At the transition-state theory on r2SCAN+rVV10 level, the reaction [C4H10O3P]* + Mo(CO)6 → [C4H10O3P]Mo(CO)5* + CO at a full inhibitor layer of butylphosphonic acid (bound by BuPO3H2 + OH* → PC4H10O3* + H2O; 3.4 per nm²) on amorphous SiO2 with 4.1 OH per nm² (1.45 nm² cell, gas at 10 Pa) (remark: not checked against measurements; an unconfirmed saddle; one patch of a glass that a learned potential made; the separated products may be too high; the slab has a lower form; with estimated vibrations) shows a log10 of the net rate per site in s⁻¹ at 150 °C, for this reaction in the absence of competing ones of -8.1, a log10 of the net rate per site in s⁻¹ at 250 °C, for this reaction in the absence of competing ones of -6.4 and a log10 of the net rate per site in s⁻¹ at 350 °C, for this reaction in the absence of competing ones of -5.3.